| compound | system | functional | remark | in-plane infrared intensity Ix + Iy per cell [km/mol] |
|---|---|---|---|---|
| OH-terminated α-cristobalite SiO2(101) with 4.9 single Si-OH groups per nm² | band of the Si-O stretch of OH bonded to Si (mixed with the motion of the slab's own bonds; bend of OH bonded to Si; the 2nd highest in wavenumber of 3 such; 2 modes per cell) at the reacting site after the step O-H* + Si(nPr)(OMe)3 → O-Si(OMe)3* + C3H8, simulation cell of 1.6 nm² | DFT-PBEsol | not checked against measurements; the product may have lower forms; rough, from few k-points | 210 |